Calculated properties

Ba3SnTa2O9 [P6_3/mmc]; PBEsol; formation energy -2.8 eV/atom
lead(II) iodide, 2D sheet; r2SCAN; ionization potential 6.7 eV
Nb6CoCu [Pm-3]; SevenNet-l3i5 (machine-learned potential); volume 17 Å³/atom
iron [Im-3m], initial space group Fmmm, No. 69; WC (remark: doubtful: it includes the strain energy of another functional's geometry); energy relative to the bcc structure -4.10 meV/atom
Pb2Sc2Se5 [P-3m1], ordered P-3m1 structure with 29% unlike-atom pairs; rev-vdW-DF2; lattice constant a 4.051 Å; lattice constant c 16.74 Å; density 6.275 g/cm³; mean distance to the nearest neighbour 2.826 Å
Pd3PtAl3Ge [R3], +1.6% biaxial strain parallel to (0001); PBE; density of states within about 0.2 eV of the Fermi level 0.244 states/eV per atom; energy relative to the unstrained cell 5.675 meV/atom; mean in-plane stress, positive in tension 3.648 GPa
NaLiCu2Se2 [P4mm]; PBEsol; formation energy -0.6 eV/atom
ordered SrTe0.75Se0.25 [Pm-3m]; PBEsol; computed smallest direct gap 1.679 eV
NbVN2 [P-6], biaxially strained by +3% in the (0001) plane, cell otherwise fixed; PBEsol; mean distance to the nearest neighbour 2.150 Å; shortest distance from Nb to its first shell of neighbours 2.191 Å; longest distance from Nb to its first shell of neighbours 2.222 Å
W2Mo2Se3Te5 [Pm]; r²SCAN+D3(BJ); lattice constant a 6.140 Å; lattice constant b 3.420 Å; lattice constant c 13.72 Å; density 8.270 g/cm³; mean distance to the nearest neighbour 2.646 Å; β of the conventional cell 91.33 °
Pb6S5Se [P-3m1], +1.2% biaxial strain parallel to (0001); LDA; computed band gap 0.2 eV
Sr3FeIr2O9 [Cmcm]; r2SCAN; magnetic moment 0.0 μB/atom
AgWO3 [Pm-3m]; PET-MAD-S 1.6 (machine-learned potential); longitudinal speed of sound in a polycrystal 6.133 km/s; transverse speed of sound in a polycrystal 3.025 km/s; elastic Debye temperature 444.4 K
magnesium phosphide [Pn-3m]; PBEsol (remark: doubtful); mean electronic relative permittivity 8.206; long-wavelength refractive index (mean over directions) 2.865
rock-salt AgCl [Fm-3m]; PBE; computed smallest direct gap 2.906 eV [observed: smallest direct gap 5.15 eV]
ordered Hf0.5Zr0.5O2 [Cmmm]; PBE0@PBE; computed smallest direct gap 6.430 eV